First-principles data

otherwise adsorbate-free Si(001)-(2×1), reaction CH2* → CH* + H* (decomposition of an adsorbed fragment; the group's H moves to a surface Si atom that is bonded to its site) bridging neighbouring atoms of two dimers in one row (Si and Si), 2.36 nm² surface cell
functional: r²SCAN+rVV10
H-Si distance at the transition state (a bond that the reaction forms): 1.66 Å
C-H distance at the transition state (a bond that the reaction breaks): 1.70 Å
lower bound on the transition state's imaginary frequency: 1214 cm-1